Computed values

* orthorhombic BeCdSe2 (Pmc21, No. 26): LDA conduction-band effective mass 0.14 m_e
* trigonal NaBaLaBr6 (P3, No. 143): HSE06 (remark: doubtful) conduction-band effective mass 1.28 m_e
* monoclinic LuInTa2O8 (Cm, No. 8): PBEsol (remark: doubtful) conduction-band effective mass 0.82 m_e
* trigonal CaBeZn2S4 (P3m1, No. 156): r2SCAN conduction-band effective mass 0.31 m_e
* hexagonal BaCdOPo (P63mc, No. 186): vdW-DF2 conduction-band effective mass 0.08 m_e
* tetragonal LiAgIn2S4 (I-4, No. 82): PBEsol conduction-band effective mass 0.18 m_e
* monoclinic InAl2SeS2 (C2/m, No. 12): rVV10 conduction-band effective mass 0.33 m_e
* monoclinic CaMg2Al2N4 (Cm, No. 8): r2SCAN conduction-band effective mass 0.32 m_e
* rhombohedral ScZn3GaO6 (R3m, No. 160): LDA conduction-band effective mass 0.29 m_e
* monoclinic ScWN3 (P21/m, No. 11): LDA conduction-band effective mass 0.44 m_e
* B4NP3 (P3m1): LDA conduction-band effective mass 0.37 m_e
* orthorhombic AuHg2BSe2S2 (Pmn21, No. 31): HSE06 conduction-band effective mass 0.18 m_e
* monoclinic CsRbLi4Cl6 (C2/m, No. 12): SCAN conduction-band effective mass 0.44 m_e
* rhombohedral NaRhSe2 (R3m, No. 160): TASK conduction-band effective mass 0.38 m_e
* trigonal Mg2PbHgTe4 (P3m1, No. 156): PBEsol conduction-band effective mass 0.14 m_e
* monoclinic K2AsBr5 (C2, No. 5): PBEsol (remark: doubtful) conduction-band effective mass 0.72 m_e